{"formula": "CaMnO2", "sg": "Fd-3m", "xc": "r²SCAN+U", "Mn quadrupolar coupling constant CQ (absolute value) [MHz]": 6.82, "highest ν_NQR(Mn) [MHz]": 2.04, "electric field gradient Vzz at O [×10²¹ V/m²]": -0.29, "asymmetry parameter of the electric field gradient at O": 0.22, "O quadrupolar coupling constant CQ (absolute value) [MHz]": 0.178, "highest ν_NQR(O) [MHz]": 0.053}